Simulation summary

carbon diselenide (space group Pbcn), at 3 gigapascals / rVV10 / enthalpy relative to the P42/mnm structure: -23.01 meV/atom